First-principles data

[r2SCAN] TiBe2CN (space group P-3m1): density = 3.87 g/cm³, energy above competing phases = 136 meV/atom, cohesive energy = 5.81 eV/atom, states at Fermi level = 0.34 per eV per atom
[an optimally tuned hybrid with spin-orbit coupling] SrBi2O6 (space group P-31m): calculated band gap = 3.47 eV [experimental value: optical gap = 2.0 eV (diffuse reflectance)]
[evGW0 from r²SCAN] wurtzite AlP (space group P63mc): least direct gap by evGW0 = 3.69 eV [experimental value: AlP (F-43m): smallest direct gap = 3.56 eV (300 K)]
[PBEsol+DMFT at 600 K, paramagnetic] MnBO3 (space group R-3), double counting: following, kelvin: 600 (remark: probably too wide): paramagnet's gap by DMFT = 3.2 eV
[r²SCAN+rVV10] BaTbCuS3 (space group Cmcm): bulk modulus = 62 GPa
[r2SCAN] Ca2MgN2 (space group I4/mmm): volume = 16.9 Å³ per atom
[r2SCAN] CuMnF5 (space group C2/c): energy of formation = -2.35 eV per atom
[r²SCAN+U] NaFe2F6 (space group P312) (remark: the magnetic order is undecided): largest atomic moment = 4.08 μB, magnetisation = 0.90 T, lead of parallel spins over the best other order = -0.2 meV per magnetic atom